Simulation summary

We ran r2SCAN on PdPt3Si4 in No. 6 and found that its mass density is 11.13 g/cc, its average nearest-neighbor distance ⟨dNN⟩ is 2.419 Å, its lattice parameter a is 5.594 Å, its length of lattice vector b is 3.590 Å, its length of lattice vector c is 5.975 Å and its cell angle beta (conventional cell) is 90.11 °.

When K(Ba) (site 2 of 2) in Ba3O9ScZr2 in No. 164 (1 of 6 replaced) is calculated with TM (remark: doubtful: it includes the strain energy of another functional's geometry), the substitution energy E_sub is 4.6 eV.

We ran r2SCAN on Bi(i)× in Bi6O12Ta in No. 148 (38-atom supercell) and found that its displacement d_max of the most displaced host atom is 0.702 Å.

We ran HSEsol on Ru2Ti3 (101) in No. 123 (11.9 Å thick film) and found that its calculated bandgap is 0.0 eV.

When Zr(Nb) (site 1 of 2) in Nb3S4 in No. 164 (1 of 12 replaced) is calculated with r2SCAN, the near-Fermi-level density of states (DOS, window half-width ≈ 0.4 eV) is 0.271 states/eV per atom.

When P(As) in AsPt5Y in No. 123 (1 of 4 replaced) is calculated with HSE06, the near-Fermi-level density of states (DOS, window half-width ≈ 0.4 eV) is 0.183 states/eV per atom.

We ran BEEF-vdW on CaLaZn in I4mm (remark: doubtful: it includes the strain energy of another functional's geometry) and found that its E_form is -0.2 eV/atom.

We ran r2SCAN+rVV10 on a neutral Cu vacancy (7-fold site) in MgCuAs in P3m1 (54-atom cell, from the pure elements) and found that its defect formation enthalpy ΔHf is -0.7 eV.

We ran PBEsol on Ag2GaY3 in No. 12 and found that its near-Fermi-level density of states (DOS, window half-width ≈ 0.4 eV) is 0.886 states/eV per atom, its GH is 31.20 GPa, its isotropic Young's modulus in the Voigt–Reuss–Hill (VRH) scheme is 82.17 GPa, its VRH Poisson's ratio is 0.317, its longitudinal wave speed cL in a polycrystal is 4.163 km s⁻¹ and its polycrystalline transverse sound velocity is 2.155 km s⁻¹.

When Co5RuGe2Si in Amm2 is calculated with HISS, the average volume per atom is 13 Å³/atom.

When AsBrS in No. 11 is calculated with PET-OMAD-S+D3(BJ) (machine-learned potential), the average volume per atom is 23 Å³/atom.

We ran r2SCAN on In3SrZn in No. 42 and found that its bulk elastic modulus is 48 GPa.

We ran PBEsol on AgCdMgSc3 in No. 139 and found that its E_form is -0.2 eV/atom.

When a neutral Ca vacancy in CaSiF6 in Fm-3m (32-atom cell) is calculated with r2SCAN, the net spin magnetic moment per cell is 2 μB and the maximum local spin moment is 0.205 μB.

When CuKSe (11-20) in No. 194 (4.1 Å thick film) is calculated with r2SCAN, the VBM depth below vacuum is 3.7 eV.

When Mn3Rh2Se8 in C2/m is calculated with r2SCAN (remark: not the ground state), the near-Fermi-level density of states (DOS, window half-width ≈ 0.4 eV) is 0.253 states/eV per atom, the DOS spin polarization near EF is 54.85 % and the maximum local spin moment is 4.461 μB.